{"formula": "amorphous HfO₂ with 6.7×10¹⁴ OH/cm²", "case": "reaction [C2F3O2]* + Hf(NMe2)4 → NMe2* + [C2F3O2]Hf(NMe2)3* (Hf(NMe2)4 = tetrakis(dimethylamido)hafnium) at a full inhibitor layer of CF3COOH (bound by CF3COOH + OH* → C2O2F3* + H2O; 4.2 per nm²), less one molecule per cell,, A = 1.19 nm², P = 10 Pa", "xc": "transition-state theory on optB88-vdW//r2SCAN+rVV10", "remark": "not checked against measurements; from a constrained structure, not a true saddle; in the adsorbed product the ligand only bridges to the surface; one patch of a glass that a learned potential made; the constraint may raise the top; the product can fall back, so it assumes a further step that takes 1 s; with estimated vibrations", "log₁₀ of the net reaction rate per surface site (s⁻¹) at 150 °C, side reactions ignored": -13.1, "log₁₀ of the net reaction rate per surface site (s⁻¹) at 250 °C, side reactions ignored": -14.5, "log₁₀ of the net reaction rate per surface site (s⁻¹) at 350 °C, side reactions ignored": -15.5}